Computed values

SnGe₃O₈ [No. 71], +1.6% uniaxial strain along [010]
functional: GGA-PBEsol
hole mass (harmonic mean over directions): 1.334 m_e
energy relative to the unstrained cell: 2.611 meV/atom
uniaxial stress, positive in tension: 5.536 GPa

Ag5Cl3I2 [Immm], +3% biaxial strain in the (001) plane, other dimensions held
functional: GGA-PBE
remark: doubtful
hole mass (harmonic mean over directions): 0.628 m_e

Y₂Tl₂S₃O [No. 6], +2% biaxial strain in the (001) plane, other dimensions held
functional: GGA-PBEsol
hole mass (harmonic mean over directions): 0.422 m_e
energy relative to the unstrained cell: 6.819 meV/atom
mean in-plane stress, positive in tension: 2.355 GPa

iodine trifluoride (IF₃) [No. 36], +4.5% shear strain between [001] and [010]
functional: revTPSS
hole mass (harmonic mean over directions): 1.476 m_e

SnSiO4 [Pc], -1% biaxial strain in the (001) plane
functional: LDA
remark: doubtful
hole mass (harmonic mean over directions): 2.350 m_e

Sn₂RbSb₃O₁₂ [No. 148]
functional: GGA-PBEsol
hole mass (harmonic mean over directions): 5.648 m_e

Ge₂Sc₂Te₅ [No. 8]
functional: optB88-vdW
hole mass (harmonic mean over directions): 0.243 m_e

AlInPAs [R3m], +1.6% biaxial strain in the (11-20) plane
functional: GGA-PBE
hole mass (harmonic mean over directions): 0.155 m_e
energy relative to the unstrained cell: 5.073 meV/atom
mean in-plane stress, positive in tension: 2.022 GPa

TaK₂SbO₆ [No. 123]
functional: GGA-PBEsol
remark: doubtful
hole mass (harmonic mean over directions): 1.207 m_e

Zn₅MgO₆ [No. 8], +2.4% biaxial strain in the (001) plane, other dimensions held
functional: GGA-PBE
hole mass (harmonic mean over directions): 0.552 m_e
mean in-plane stress, positive in tension: 6.369 GPa

Pb₃Se₂Te [No. 12], +2% biaxial strain in the (001) plane, other dimensions held
functional: LDA
remark: doubtful: the gap is so narrow that the bands may be inverted
hole mass (harmonic mean over directions): 0.106 m_e

Hf2ZrTiO8 [P2/m], +1.5% uniaxial strain along [001]
functional: r²SCAN
hole mass (harmonic mean over directions): 2.050 m_e
energy relative to the unstrained cell: 1.172 meV/atom
uniaxial stress, positive in tension: 2.200 GPa